Simulation summary

compound & system & theory & remark & work function after adsorption [eV] \\
\hline
clean (111) surface of copper & intact adsorbed PCl3, coverage = 1.14/nm2 & r2SCAN on r2SCAN+rVV10 geometries & at best metastable, as a reacted form is lower & 4.63 \\